First-principles data

According to DFT-PBEsol, In4 Mg1 Mn1 S8 in R3m, #160 has a unit-cell parameter a of 7.605 Å, a lattice parameter c of 18.35 Å, a crystal density of 4.308 g cm⁻³, an avg. NN distance r$_{NN}$ of 2.499 Å and a mean S–neighbor distance (4 nearest neighbors) of 2.562 Å.
At the DFT-r2SCAN level, Zn4S2SeTe in Pmm2 shows a unit-cell parameter a of 4.000 Å, a unit-cell parameter b of 7.997 Å and a lattice parameter c of 5.608 Å.
According to DFT-r2SCAN, $\mathrm{Sn_{In}}$ in Fe2 In1 La2 in P4/mbm, #127 (1 of 6 replaced) has a unit-cell parameter a of 7.427 Å, a lattice parameter c of 4.355 Å, an avg. dopant–NN distance (4 neighbors) of 3.003 Å and a volume change per atom of -0.155 %.
At the DFT-PBEsol level, RbBe4P3 in C2/m shows a unit-cell parameter a of 6.333 Å, a unit-cell parameter b of 3.658 Å, a lattice parameter c of 11.19 Å, a crystal density of 2.797 g cm⁻³, an avg. NN distance r$_{NN}$ of 2.280 Å and a mean P–neighbor distance (4 nearest neighbors) of 2.199 Å.